1. tetragonal GeSiO$_4$ (space group I4$_1$md), (1 1 0) face, slab thickness = 8.6 Å: HSE06@PBE CBM depth below vacuum 5.10 eV
2. orthorhombic TiSi (space group Cmmm), (0 1 0) face, slab thickness = 10.3 Å: r²SCAN mean density of states in a window of roughly ±0.2 eV centred on E$_F$ 0.629 states/eV per atom
3. monoclinic W$_3$S$_5$Te (space group Cm), two-dimensional crystal, 2 layers thick: HSE06@PBE (remark: doubtful) CBM depth below vacuum 3.14 eV
4. rhombohedral In$_4$AlP$_3$As$_2$ (space group R3m), (11-20) face, slab thickness = 8.3 Å: PBE ionisation energy 5.19 eV